{"compound": "amorphous HfO2 with 6.7×10¹⁴ OH/cm²", "system": "HfI4 adsorbed on a full inhibitor layer of bis(dimethylamino)dimethylsilane (bound by SiMe2(NMe2)2 + H* → SiC4H12N* + C2H7N; 1.7 per nm²), cell footprint 1.19 nm²", "method": "transition-state theory on optB88-vdW//r2SCAN+rVV10", "remark": "not checked against measurements; one patch of a glass that a learned potential made; with estimated vibrations", "Arrhenius activation energy for molecular desorption (250 °C) [eV]": 0.67, "log10 of the molecular desorption rate constant in s⁻¹ at 150 °C": 9.8, "log10 of the molecular desorption rate constant in s⁻¹ at 250 °C": 11.3, "log10 of the molecular desorption rate constant in s⁻¹ at 350 °C": 12.4}
{"compound": "the aqueous cleavage of the Si-H bond of SiH(SiH3)2-H (a cluster model of silicon) by OH⁻", "system": "2 further explicit waters, etchant at 1 mol/L, associative path", "method": "ωB97M-V/SMD//B3LYP-D4", "remark": "this method missed its lab check; no saddle was found, so a constrained structure stands in for it", "ΔG of TS2 vs. separated reactants (Si–H cleavage, 25 °C) [kJ mol⁻¹]": 62.2}
{"compound": "gaseous SeOF2⁻", "system": "doublet, anion of: difluorooxoselenium", "method": "ωB97X-D3(BJ)", "q_Hirshfeld(Se) [e]": 0.24, "q_Hirshfeld(O) [e]": -0.41, "net charge on each F atom from Hirshfeld population analysis [e]": -0.42, "Se Hirshfeld spin population": 0.59, "O Hirshfeld spin population": 0.34, "Hirshfeld atomic spin population of each F": 0.04}
{"compound": "V_O with added H near the a-SiO2/a-InGaZnO4 interface", "system": "1.3 Å into the a-InGaZnO4 from interface 1", "method": "HSE06", "remark": "one site in one model; the passivant doesn't stay bonded at the defect", "net magnetic moment (spin only) in charge state +1 [μB]": 0.00, "closest-neighbor bond length of the H atom, to O, charge state +1 [Å]": 0.994, "intrinsic atomic orbital (IAO) partial charge of H in charge state +1 [e]": 0.37}
{"compound": "the reaction Al(EtCp)* → Al* + (EtCp)* on Al/Co-terminated CoAl(110)", "method": "RPBE//rev-vdW-DF2", "remark": "DFT didn't follow the whole path", "activation barrier relative to the adsorbed reactant [eV]": 1.60, "transition-state energy referenced to the vapour-phase reactant [eV]": -0.65}
{"compound": "β-silicon nitride", "system": "phosphorus-vacancy pair (P(Si)–v(N)), charge -1, spin 1/2, on the N site with 3 Si at a mean 1.74 Å, about C1 symmetry, nucleus: Si with 4 N at 1.71 to 1.74 Å, 3.03 Å from the atom with the most spin", "method": "DD-PBE0 on HSE06 geometries", "remark": "this charge is never the stable one; the isotropic part lacks core polarization", "²⁹Si a_iso [MHz]": -29.3, "anisotropic ²⁹Si hyperfine constant b (A∥ = a + 2b) [MHz]": -1.87}
{"compound": "an isolated pair of neutral F and Mg atoms", "system": "lowest electronic state found, the interaction energy over the bare nuclei's repulsion", "method": "scalar-relativistic r2SCAN", "remark": "not checked against measurements", "Coulomb screening factor for atoms 1.5 Å apart": -0.00361}
{"compound": "SiF4 adsorbed on α-quartz SiO2(0001) with 9.7 geminal silanols per nm²", "system": "coverage 0.70 per nm², intact", "method": "rev-vdW-DF2//r2SCAN+rVV10", "remark": "the same calculation in r2SCAN+rVV10 missed its lab check", "ΔE_ads (negative means binding) [eV]": -0.22}
{"compound": "gas-phase ion-pair formation e⁻ + AlMe3(NH3) → AlMe3⁻ + NH3⁺ + e⁻", "method": "ωB97M-V//ωB97X-D3(BJ)", "remark": "not checked against measurements", "0 K thermochemical threshold energy [eV]": 11.28}
{"compound": "reaction 2 TaBr5(g) + 13/3 [Al(CH3)2Cl]2(g) → Ta2Al(s) + 13/3 Al(CH3)Cl2(g) + 10/3 AlBr3(g) + 13 CH3(g)", "method": "r2SCAN+rVV10//rev-vdW-DF2", "remark": "this method missed its lab check, putting depositions too far uphill", "ZPE-uncorrected reaction energy (electronic energies only) [eV]": 25.05, "Gibbs reaction energy at 200 °C, all gases at 1 bar each [eV]": 13.32, "Gibbs reaction energy at 300 °C, all gases at 1 bar each [eV]": 11.19, "Gibbs reaction energy at 400 °C, all gases at 1 bar each [eV]": 9.10}
{"compound": "Zn(C2H5)Cl(a) → Zn(C2H5)(a) + Cl(a) on the Ir(111) facet", "method": "RPBE//rev-vdW-DF2", "transition-state energy referenced to the vapour-phase reactant [eV]": -0.54}
{"compound": "O at the coherent Ir(111)/Ru(0001) interface", "system": "one impurity atom per 0.77 nm², near-coincidence match of 1:1 surface cells, in-plane rotation 0°, misfit accommodated by straining the ruthenium 0.5% and 0.5%", "method": "r2SCAN", "remark": "not checked against measurements; an idealized interface, with no sites tried inside the Ru; the conductor would break within itself first", "solute segregation energy from a bulk Ir substitutional site to the Ru fracture surface (negative = favourable) [eV]": -4.96}
{"compound": "AlI on the Al/Ir-terminated (110) surface of IrAl", "method": "RPBE//rev-vdW-DF2", "remark": "the same calculation in rev-vdW-DF2 missed its lab check on binding energies", "adsorption Gibbs free energy ΔG_ads(T, p) at T = 200 °C and p = 10 Pa, harmonic approximation [eV]": -1.74, "adsorption Gibbs free energy ΔG_ads(T, p) at T = 300 °C and p = 10 Pa, harmonic approximation [eV]": -1.49, "adsorption Gibbs free energy ΔG_ads(T, p) at T = 400 °C and p = 10 Pa, harmonic approximation [eV]": -1.24}
{"compound": "H/4H-SiC(0001) at a coverage of one H on every surface Si site", "system": "etch step (*C)3SiH + O(g) → (*C)3Si• + OH(g) (O• taking H), computational cell spanning 0.98 nm² in the surface plane", "method": "r2SCAN+rVV10", "remark": "on the hexagonally stacked one of this polytype's two terraces", "pre-reaction highest occupied energy level of the slab with respect to vacuum [eV]": -6.14, "lowest unoccupied level of the slab relative to the vacuum level before reaction [eV]": -3.29}
{"compound": "bare Pt(111)", "system": "etch step CH3Cl(g) → CH3 (on 1 Pt) + Cl (on 3 Pt) (CH3Cl breaking its C-Cl bond), 1.07 nm² cell", "method": "transition-state theory on RPBE//r2SCAN+rVV10", "remark": "not checked against measurements; its electronic state is in doubt", "log10 of the reaction rate per free site (s⁻¹) from the gas at 1 Torr and 25 °C": -25.4, "log10 of the reaction rate per free site (s⁻¹) from the gas at 1 Torr and 250 °C": -13.5, "log10 of the reaction rate per free site (s⁻¹) from the gas at 1 Torr and 600 °C": -6.8}
{"compound": "hydroxylated α-Al2O3(0001), with 15.3 bridging OH per nm²", "system": "C atom (in C10H14IrO4; bonded to H and 2 C; C-C 1.40 Å) of the adsorbed product of the step O-H* + Ir(acac)3 → O-Ir(acac)2* + Hacac, coverage 0.73 per nm²", "method": "r2SCAN on r2SCAN+rVV10 geometries", "remark": "the product may have lower forms", "ground-state q_Bader(C) [e]": 0.10, "net Bader charge of the core-ionized carbon atom, core-hole charge included [e]": -1.27, "screening electrons gained by the adsorbate with the core hole (Bader count, which overstates charge transfer)": 0.20}